When a substitutional Mn impurity in carbon (space group Fd-3m, cubic) (defect charge of -1) is calculated with r²SCAN, the on-site IFC of Mn (isotropic) is 47.4 eV/Å². When a Mn dopant on a Mg site in periclase (magnesium oxide) (neutral defect with 5 unpaired electrons) is calculated with GGA-PBEsol, the on-site IFC of Mn (isotropic) is 10.1 eV/Å². We ran GGA-PBEsol on a Mn dopant on a Si site in 4H-silicon carbide (quasicubic silicon position in the 4H lattice, net charge -2, spin magnetic moment 5 μ_B) and found that its smallest eigenvalue of the on-site force-constant matrix of Mn is 14.0 eV/Å², its Mn self-force constant in the principal direction of intermediate stiffness is 14.1 eV/Å² and its on-site spring constant k_max of manganese in the direction of greatest stiffness is 15.8 eV/Å². We ran GGA-PBEsol on the Mn interstitial in wurtzite aluminum nitride (space group P6₃mc, hexagonal) (defect charge of +1) and found that its smallest eigenvalue of the on-site force-constant matrix of Mn is 17.6 eV/Å², its Mn self-force constant in the principal direction of intermediate stiffness is 31.3 eV/Å² and its on-site spring constant k_max of manganese in the direction of greatest stiffness is 31.3 eV/Å².